Simulation summary

Q: What does PBEsol give for In2AlBAs4 [Amm2] ((001) plane strained biaxially by +2.25%, remaining dimensions unchanged)?
A: The energy relative to the unstrained cell is 10.47 meV/atom and the mean in-plane stress, positive in tension is 3.126 GPa.

Q: What does r2SCAN give for InGa3P3Sb [Pm] ([010], [100] shear strain component = +6.75%) (remark: without LO-TO splitting)?
A: The top optical phonon is 346 cm-1.

Q: What does PBEsol0 give for CuAgBi2O4 [C2/m]?
A: The bulk modulus is 56 GPa.

Q: What does r2SCAN give for MgPtRhIn [F-43m] (remark: without LO-TO splitting)?
A: The top optical phonon is 274 cm-1.